DFT results

Q: What does DFT (PBE) give for K₂Ni₃Se₄ [Fmmm, orthorhombic] (spin polarization neglected)?
A: The formation energy is -0.63 eV/atom.